With r2SCAN+rVV10, we obtain for PaSBr<sub>3</sub> (C2/m, no. 12) a computed least direct gap of 1.73 eV and a computed band gap with spin-orbit coupling of 1.48 eV.
Calculations on cesium barium lead antimonide (Cs<sub>2</sub>BaPbSb<sub>2</sub>) (Pmc2<sub>1</sub>, no. 26) with HSE06 yield a computed least direct gap of 0.81 eV, a computed band gap with spin-orbit coupling of 0.40 eV and a computed least direct gap with spin-orbit coupling of 0.58 eV.
Calculations on elpasolite Cs<sub>2</sub>KScCl<sub>6</sub> (Fm-3m, no. 225) with HSE06 yield a computed least direct gap of 5.70 eV and a computed band gap with spin-orbit coupling of 5.68 eV.
Calculations on intermetallic Ca<sub>9</sub>Sn<sub>5</sub> (R-3, no. 148) with r2SCAN yield a computed least direct gap of 0.37 eV and a computed band gap with spin-orbit coupling of 0.32 eV.
Calculations on barium dysprosium tungsten oxide (Ba<sub>2</sub>DyWO<sub>6</sub>) (C2/m, no. 12) with HSE06 (remark: 4f levels left out) yield a computed least direct gap of 0.94 eV.
With HSE06, we obtain for rubidium magnesium tin bromide (Rb<sub>3</sub>Mg<sub>2</sub>SnBr<sub>9</sub>) (P-3m1, no. 164) a computed least direct gap of 3.71 eV, a computed band gap with spin-orbit coupling of 3.04 eV and a computed least direct gap with spin-orbit coupling of 3.65 eV.
Calculations on zinc nickel oxide (Zn<sub>2</sub>Ni<sub>3</sub>O<sub>8</sub>) (C2/m, no. 12) with HSE06 yield a computed least direct gap of 2.34 eV and a computed band gap with spin-orbit coupling of 2.33 eV.
Calculations on Tl3MgCl5 (I4/mcm) with r2SCAN+rVV10 yield a computed least direct gap of 3.58 eV and a computed band gap with spin-orbit coupling of 3.28 eV.
Calculations on cubic CsPbBr<sub>3</sub> with r2SCAN+rVV10 yield a computed least direct gap of 1.89 eV and a computed band gap with spin-orbit coupling of 0.62 eV.
Calculations on TlMgAsI<sub>6</sub> (P312, no. 149) with r2SCAN+rVV10 yield a computed least direct gap of 2.35 eV and a computed band gap with spin-orbit coupling of 1.90 eV.
With HSE06, we obtain for rubidium potassium bromide (Rb<sub>3</sub>KBr<sub>4</sub>) (Cmmm, no. 65) a computed least direct gap of 5.55 eV, a computed band gap with spin-orbit coupling of 5.37 eV and a computed least direct gap with spin-orbit coupling of 5.37 eV.
With HSE06, we obtain for strontium magnesium ruthenium oxide (SrMgRu<sub>2</sub>O<sub>8</sub>) (P-3m1, no. 164) a computed least direct gap of 2.53 eV.
With HSE06, we obtain for SnW3(PO4)6 (P1) a computed least direct gap of 1.26 eV.
Calculations on rubidium lithium aluminum oxide (Rb<sub>2</sub>Li<sub>3</sub>AlO<sub>4</sub>) (Ibam, no. 72) with HSE06 yield a computed least direct gap of 5.89 eV and a computed band gap with spin-orbit coupling of 5.73 eV.
With r2SCAN+rVV10, we obtain for strontium indium neptunium sulfide (Sr<sub>2</sub>InNpS<sub>6</sub>) (P2<sub>1</sub>/c, no. 14) a computed least direct gap of 0.51 eV and a computed band gap with spin-orbit coupling of 0.32 eV.
With HSE06, we obtain for Ta2Se9 (P-1) a computed least direct gap of 1.27 eV, a computed band gap with spin-orbit coupling of 1.20 eV and a computed least direct gap with spin-orbit coupling of 1.26 eV.